DFT results

[HSE06 on r2SCAN geometries] 4H-SiC (P63mc) with Mg on 6.25% of the Si sites (3.0×10²¹ cm⁻³), periodic array of neutral dopants, site beside 4 C (quasi-cubic), at the undoped r2SCAN lattice, site symmetry 3m, no spin-orbit coupling (remark: not checked against measurements; another form is close in energy, and other methods may prefer it): ΔEC on doping (host-core aligned) = 0.107 eV, conduction-band-edge spectral weight after doping = 97 %, Mg contribution to the conduction band minimum = 1.1 %, conduction band edge spin splitting (minority minus majority) = 0.018 eV